Computed values

## CaSb4O8 (P-1)
DD-r2SCANH with spin-orbit coupling results
calculated E_g: 3.27 eV

## Tl2AgNbS4 (thallium silver niobium sulfide) (Fddd)
r2SCAN+rVV10 results
calculated E_g: 2.06 eV

## Er3NiGaS7 (erbium nickel gallium sulfide) (P63)
HSE06 results
remark: 4f levels left out
calculated E_g: 2.78 eV

## NbVO5 (niobium vanadium oxide) (P4/nmm)
HSE06 results
calculated E_g: 3.08 eV

## CaGeF6 (Fm-3m)
HSE06 results
calculated E_g: 8.82 eV

## Rb2CdSnTe4 (rubidium cadmium tin telluride) (I-42m)
evGW0 results
calculated E_g: 2.20 eV

## Ag2HgSnSeS3 (P1)
r2SCAN+rVV10 results
calculated E_g: 0.51 eV

## Na2ZnBr4 (sodium zinc bromide) (Pnma)
HSE06 results
calculated E_g: 5.13 eV

## Al2Si2O5(OH)4 (Cc)
HSE06 results
calculated E_g: 7.14 eV

## C6N4S2Cl2 (P21/c)
HSE06 results
calculated E_g: 3.19 eV

## Pr2Zr2O7 (Fd-3m)
HSE06 results
remark: 4f levels left out
calculated E_g: 5.27 eV

## YMgNi2Sn2 intermetallic (P-3m1)
GGA-PBEsol results
calculated E_g: 0.00 eV

## CuGaTeS (Cc)
r²SCAN results
calculated E_g: 0.92 eV

## SrLa2O4 (strontium lanthanum oxide) (Fd-3m)
G0W0 with spin-orbit coupling results
calculated E_g: 5.56 eV

## ordered SrZr0.25Ti0.75O3 (Pmmm)
HSE06 results
calculated E_g: 3.58 eV

## Sr7Mn4SnSb4O24 (P1)
HSE06 results
calculated E_g: 2.19 eV